{"formula": "Ag2PbSiS2Se2", "sg": "C2", "xc": "MGGAC", "calculated direct band gap [eV]": 1.552}
{"formula": "BeZnTeSe", "sg": "Pmc21", "xc": "PBEsol", "calculated E_g [eV]": 1.53}
{"formula": "Re", "sg": "Pm-3n", "xc": "LDA", "density of states N(E) averaged over approximately E_F ± 0.2 eV [states/eV per atom]": 0.982}
{"formula": "Ca-Cd-Sn compound CaCdSn", "sg": "P63mc", "xc": "r2SCAN", "heat of formation [eV per atom]": -0.60}